Relaxed structures from a DFT study of the reaction H2O2* → 2 OH* on Ir(111) precovered with 7.8 Cl per nm²

They can include metastable forms and reference structures, such as a clean host or a free molecule. Learned potentials proposed many of the starting structures, and made any amorphous part.

A slab (Cl8Ir96), relaxed in rev-vdW-DF2 with the first 64 atoms held:
104
Lattice="10.9144 0 0 -5.4572 9.4522 0 0 0 27.5" pbc="T T F"
Ir 1.364 0.788 6
Ir 4.093 0.788 6
Ir 6.822 0.788 6
Ir 9.55 0.788 6
Ir 0 3.151 6
Ir 2.729 3.151 6
Ir 5.457 3.151 6
Ir 8.186 3.151 6
Ir -1.364 5.514 6
Ir 1.364 5.514 6
Ir 4.093 5.514 6
Ir 6.822 5.514 6
Ir -2.729 7.877 6
Ir 0 7.877 6
Ir 2.729 7.877 6
Ir 5.457 7.877 6
Ir 0 0 8.228
Ir 2.729 0 8.228
Ir 5.457 0 8.228
Ir 8.186 0 8.228
Ir -1.364 2.363 8.228
Ir 1.364 2.363 8.228
Ir 4.093 2.363 8.228
Ir 6.822 2.363 8.228
Ir -2.729 4.726 8.228
Ir 0 4.726 8.228
Ir 2.729 4.726 8.228
Ir 5.457 4.726 8.228
Ir -4.093 7.089 8.228
Ir -1.364 7.089 8.228
Ir 1.364 7.089 8.228
Ir 4.093 7.089 8.228
Ir 0 1.575 10.456
Ir 2.729 1.575 10.456
Ir 5.457 1.575 10.456
Ir 8.186 1.575 10.456
Ir -1.364 3.938 10.456
Ir 1.364 3.938 10.456
Ir 4.093 3.938 10.456
Ir 6.822 3.938 10.456
Ir -2.729 6.301 10.456
Ir 0 6.301 10.456
Ir 2.729 6.301 10.456
Ir 5.457 6.301 10.456
Ir -4.093 8.665 10.456
Ir -1.364 8.665 10.456
Ir 1.364 8.665 10.456
Ir 4.093 8.665 10.456
Ir 1.364 0.788 12.684
Ir 4.093 0.788 12.684
Ir 6.822 0.788 12.684
Ir 9.55 0.788 12.684
Ir 0 3.151 12.684
Ir 2.729 3.151 12.684
Ir 5.457 3.151 12.684
Ir 8.186 3.151 12.684
Ir -1.364 5.514 12.684
Ir 1.364 5.514 12.684
Ir 4.093 5.514 12.684
Ir 6.822 5.514 12.684
Ir -2.729 7.877 12.684
Ir 0 7.877 12.684
Ir 2.729 7.877 12.684
Ir 5.457 7.877 12.684
Ir 2.728 -0.001 14.855
Ir -1.348 2.361 14.871
Ir 1.37 2.363 14.945
Ir 4.096 2.359 14.932
Ir 6.818 2.361 14.88
Ir -2.725 4.736 14.883
Ir 0.011 4.713 14.945
Ir 5.465 4.734 14.935
Ir -1.352 7.087 14.882
Ir 6.826 7.079 14.947
Ir 0.001 9.443 14.88
Ir 2.736 9.443 14.913
Ir 5.467 9.432 14.889
Ir 2.722 4.738 14.953
Ir 1.375 7.086 14.96
Ir 4.096 7.078 14.976
Ir 8.187 1.571 17.005
Ir -1.346 3.917 17.048
Ir -1.364 8.672 17.011
Ir 0.007 1.552 17.077
Ir 2.749 1.574 17.094
Ir 5.45 1.576 17.105
Ir 4.112 3.919 17.078
Ir 6.801 3.939 17.07
Ir -2.7 6.312 17.085
Ir -0.005 6.31 17.1
Ir -4.055 8.656 17.06
Ir 1.346 8.676 17.097
Ir 4.117 8.663 17.101
Ir 1.373 3.916 17.162
Ir 2.725 6.31 17.173
Ir 5.484 6.282 17.164
Cl 8.169 3.245 18.993
Cl 2.567 0.142 19.076
Cl 6.139 0.417 19.149
Cl 10.091 0.418 19.132
Cl -1.322 6.373 19.141
Cl 1.239 3.647 19.449
Cl 2.541 6.647 19.441
Cl 5.789 6.21 19.451
